Simulation summary

[DFT-r2SCAN] GaZn₄Cu₃La₂ (P4̄m2, tetragonal): mean net atomic charge of La from Bader analysis = 1.51 e, mean net atomic charge of Cu from Bader analysis = -0.54 e, mean net atomic charge of Zn from Bader analysis = -0.25 e, mean net atomic charge of Ga from Bader analysis = -0.39 e
[DFT-r2SCAN] Ag₃Na₂KP₂ (R3̄m, rhombohedral): mean net atomic charge of K from Bader analysis = 0.78 e, mean net atomic charge of Na from Bader analysis = 0.84 e, mean net atomic charge of Ag from Bader analysis = -0.12 e, mean net atomic charge of P from Bader analysis = -1.05 e
[DFT-r2SCAN] AlInY₄O (Cmcm, orthorhombic): mean net atomic charge of Y from Bader analysis = 1.52 e, mean net atomic charge of In from Bader analysis = -2.30 e, mean net atomic charge of Al from Bader analysis = -2.24 e, mean net atomic charge of O from Bader analysis = -1.55 e
[r2SCAN+rVV10] La₄SrP₅ (Immm, orthorhombic): mean net atomic charge of Sr from Bader analysis = 1.43 e, mean net atomic charge of La from Bader analysis = 1.71 e, mean net atomic charge of P from Bader analysis = -1.65 e
[r2SCAN+rVV10] ZnCdSe₂ (Pnma, orthorhombic): mean net atomic charge of Cd from Bader analysis = 0.85 e, mean net atomic charge of Zn from Bader analysis = 0.83 e, mean net atomic charge of Se from Bader analysis = -0.84 e
[DFT-r2SCAN] Zr6FeCo (Amm2): mean net atomic charge of Zr from Bader analysis = 0.64 e, mean net atomic charge of Fe from Bader analysis = -1.86 e, mean net atomic charge of Co from Bader analysis = -1.96 e
[r2SCAN+rVV10] ZrSnS4 (Pmn21): mean net atomic charge of Zr from Bader analysis = 2.22 e, mean net atomic charge of Sn from Bader analysis = 1.70 e, mean net atomic charge of S from Bader analysis = -0.98 e
[r2SCAN+U] PuAgRbBr₆ (P3̄1c, trigonal): mean net atomic charge of Rb from Bader analysis = 0.88 e, mean net atomic charge of Ag from Bader analysis = 0.56 e, mean net atomic charge of Pu from Bader analysis = 2.13 e, mean net atomic charge of Br from Bader analysis = -0.59 e
[DFT-r2SCAN] Al₄AgRhY₂ (Amm2, orthorhombic): mean net atomic charge of Y from Bader analysis = 1.62 e, mean net atomic charge of Rh from Bader analysis = -3.47 e, mean net atomic charge of Ag from Bader analysis = -2.55 e, mean net atomic charge of Al from Bader analysis = 0.70 e
[DFT-r2SCAN] AlAuAg₂ (I4/mmm, tetragonal): mean net atomic charge of Ag from Bader analysis = -0.14 e, mean net atomic charge of Au from Bader analysis = -1.12 e, mean net atomic charge of Al from Bader analysis = 1.40 e
[r2SCAN+rVV10] C₄H₈N₂O₅ (Pnma, orthorhombic): mean net atomic charge of C from Bader analysis = 1.26 e, mean net atomic charge of H from Bader analysis = 0.49 e, mean net atomic charge of O from Bader analysis = -1.25 e, mean net atomic charge of N from Bader analysis = -1.36 e
[DFT-r2SCAN] Mn6CoRh (P4/mmm): mean net atomic charge of Mn from Bader analysis = 0.29 e, mean net atomic charge of Co from Bader analysis = -0.60 e, mean net atomic charge of Rh from Bader analysis = -1.16 e
[DFT-r2SCAN] Rh₄Y₂Ge₃ (Cmce, orthorhombic): mean net atomic charge of Y from Bader analysis = 1.72 e, mean net atomic charge of Rh from Bader analysis = -0.85 e, mean net atomic charge of Ge from Bader analysis = -0.01 e
[r2SCAN+rVV10] OsLa₇Cl₁₂ (R3̄, rhombohedral): mean net atomic charge of La from Bader analysis = 1.69 e, mean net atomic charge of Os from Bader analysis = -2.51 e, mean net atomic charge of Cl from Bader analysis = -0.78 e
[r2SCAN+rVV10] Y₄CaSrS₈ (R3m, rhombohedral): mean net atomic charge of Sr from Bader analysis = 1.52 e, mean net atomic charge of Ca from Bader analysis = 1.54 e, mean net atomic charge of Y from Bader analysis = 2.05 e, mean net atomic charge of S from Bader analysis = -1.41 e
[r2SCAN+U] CoCa₄O₆ (R3̄c, rhombohedral): mean net atomic charge of Ca from Bader analysis = 1.56 e, mean net atomic charge of Co from Bader analysis = 1.58 e, mean net atomic charge of O from Bader analysis = -1.30 e
[DFT-r2SCAN] GaZn₂Ru (P2₁/m, monoclinic): mean net atomic charge of Ru from Bader analysis = -0.70 e, mean net atomic charge of Zn from Bader analysis = 0.21 e, mean net atomic charge of Ga from Bader analysis = 0.29 e
[DFT-r2SCAN] Ga₃Ru₂CoSc₃ (P6̄2m, hexagonal): mean net atomic charge of Sc from Bader analysis = 1.52 e, mean net atomic charge of Co from Bader analysis = -0.85 e, mean net atomic charge of Ru from Bader analysis = -1.55 e, mean net atomic charge of Ga from Bader analysis = -0.21 e
[DFT-r2SCAN] GaPtPdMg (F4̄3m, cubic): mean net atomic charge of Mg from Bader analysis = 1.63 e, mean net atomic charge of Pd from Bader analysis = -0.74 e, mean net atomic charge of Pt from Bader analysis = -1.46 e, mean net atomic charge of Ga from Bader analysis = 0.58 e
[r2SCAN+rVV10] Ag₂SrSb₂ (P4/nmm, tetragonal): mean net atomic charge of Sr from Bader analysis = 1.45 e, mean net atomic charge of Ag from Bader analysis = -0.26 e, mean net atomic charge of Sb from Bader analysis = -0.47 e
[r2SCAN+rVV10] URbOBr₄ (C2/m, monoclinic): mean net atomic charge of Rb from Bader analysis = 0.85 e, mean net atomic charge of U from Bader analysis = 2.53 e, mean net atomic charge of O from Bader analysis = -1.09 e, mean net atomic charge of Br from Bader analysis = -0.57 e
[DFT-r2SCAN] PdAgO₂ (I4₁22, tetragonal): mean net atomic charge of Ag from Bader analysis = 0.92 e, mean net atomic charge of Pd from Bader analysis = 0.91 e, mean net atomic charge of O from Bader analysis = -0.91 e
[DFT-r2SCAN] Na2CdSiS4 (I-4): mean net atomic charge of Na from Bader analysis = 0.87 e, mean net atomic charge of Cd from Bader analysis = 0.93 e, mean net atomic charge of Si from Bader analysis = 2.71 e, mean net atomic charge of S from Bader analysis = -1.34 e
[DFT-r2SCAN] Ni₁₂BaP₆ (R3̄m, rhombohedral): mean net atomic charge of Ba from Bader analysis = 1.30 e, mean net atomic charge of Ni from Bader analysis = 0.14 e, mean net atomic charge of P from Bader analysis = -0.50 e
[DFT-r2SCAN] CuPtLa₂Si₄ (Amm2, orthorhombic): mean net atomic charge of La from Bader analysis = 1.52 e, mean net atomic charge of Pt from Bader analysis = -1.93 e, mean net atomic charge of Cu from Bader analysis = -0.49 e, mean net atomic charge of Si from Bader analysis = -0.16 e
[DFT-r2SCAN] Ga₆AuY (P4/mmm, tetragonal): mean net atomic charge of Y from Bader analysis = 1.69 e, mean net atomic charge of Au from Bader analysis = -1.11 e, mean net atomic charge of Ga from Bader analysis = -0.10 e
[r2SCAN+rVV10] Bi₂AuCs₅ (R3̄m, rhombohedral): mean net atomic charge of Cs from Bader analysis = 0.66 e, mean net atomic charge of Au from Bader analysis = -0.82 e, mean net atomic charge of Bi from Bader analysis = -1.24 e
[DFT-r2SCAN] BiAmO3 (C2/m): mean net atomic charge of Bi from Bader analysis = 1.80 e, mean net atomic charge of Am from Bader analysis = 2.09 e, mean net atomic charge of O from Bader analysis = -1.30 e
[DFT-r2SCAN] Ir₆YCaB₄ (Pmmm, orthorhombic): mean net atomic charge of Ca from Bader analysis = 1.39 e, mean net atomic charge of Y from Bader analysis = 1.70 e, mean net atomic charge of Ir from Bader analysis = -0.57 e, mean net atomic charge of B from Bader analysis = 0.08 e
[r2SCAN+U+rVV10] Mn₃TlK₄Br₁₂ (Im3̄m, cubic): mean net atomic charge of K from Bader analysis = 0.90 e, mean net atomic charge of Tl from Bader analysis = 0.87 e, mean net atomic charge of Mn from Bader analysis = 1.36 e, mean net atomic charge of Br from Bader analysis = -0.71 e
[r2SCAN+rVV10] GaHgSeCl (P3m1, trigonal): mean net atomic charge of Hg from Bader analysis = 0.03 e, mean net atomic charge of Ga from Bader analysis = 1.23 e, mean net atomic charge of Se from Bader analysis = -0.70 e, mean net atomic charge of Cl from Bader analysis = -0.56 e
[DFT-r2SCAN] InTi₄AsN₂ (P6̄m2, hexagonal): mean net atomic charge of Ti from Bader analysis = 1.49 e, mean net atomic charge of In from Bader analysis = -0.87 e, mean net atomic charge of As from Bader analysis = -1.23 e, mean net atomic charge of N from Bader analysis = -1.93 e